Calculations on a surface Ta atom (bonded to 5 N, and to O of the adsorbate; 0.5 Å below the adsorbate-free surface's top heavy atom; one of 2 alike) beside reacted acetylacetone (enol) (split into C5H7O (on Ta) and OH (on Ta)) on clean, distorted cubic TaN(100) surface (coverage 0.65 × 10¹⁴ cm⁻²) with r2SCAN on r2SCAN+rVV10 geometries (remark: the thin slab distorts; the surface is metastable, as it has a lower form; other products may be lower) yield a ground-state partial charge on Ta from Bader analysis of 2.06 e, a q_Bader(Ta) with the core hole (hole charge included) of 1.58 e and a CLS_max − CLS_min for Ta 4f7/2 over like atoms (initial state) of 0.26 eV.

With r2SCAN on r2SCAN+rVV10 geometries, we obtain for a surface Ta atom (bonded to H and 10 Ta; level with the adsorbate-free surface's top heavy atom; one of 2 alike) beside reacted EtSH (split into C2H5S (on Ta) and H (on Ta)) on bare Ta(110) (coverage 0.81 per nm²) (remark: other products may be lower) a ground-state partial charge on Ta from Bader analysis of 0.07 e and a q_Bader(Ta) with the core hole (hole charge included) of -0.62 e.

With r2SCAN on r2SCAN+rVV10 geometries, we obtain for a Ta atom (bonded to 5 Cl, and to 3 O of the surface) of intact adsorbed TaCl5 on bare α-Al2O3 (0001) substrate (coverage 0.73 × 10¹⁴ cm⁻²) a ground-state partial charge on Ta from Bader analysis of 2.63 e.

With r2SCAN on r2SCAN+rVV10 geometries, we obtain for a Ta atom (in C8H24N4Ta; bonded to 4 N, and to N of the surface) of the adsorbed product of the step N-H* + Ta(NMe2)5 → N-Ta(NMe2)4* + HNMe2 on β-Si3N4(0001) with 6.0 NH2 and 6.0 NH per nm² (coverage 0.67 per nm²) (remark: the product may have lower forms) a ground-state partial charge on Ta from Bader analysis of 2.56 e, a q_Bader(Ta) with the core hole (hole charge included) of 2.27 e and a gain in QTAIM electron population of the adsorbate due to the core hole (exaggerates the charge transfer) of 0.31.